First-principles data

## CdSiS3 [Pc]
r2SCAN results
modulus of elasticity in shear: 13 GPa
tensile modulus: 32 GPa

## AcSb [Fm-3m]
r2SCAN+rVV10 results
modulus of elasticity in shear: 33 GPa
tensile modulus: 82 GPa

## double perovskite Sr2MnMoO6 [P21/c]
r2SCAN+U results
modulus of elasticity in shear: 63 GPa
tensile modulus: 164 GPa

## MgAlON [Pca21]
r2SCAN results
modulus of elasticity in shear: 84 GPa
tensile modulus: 214 GPa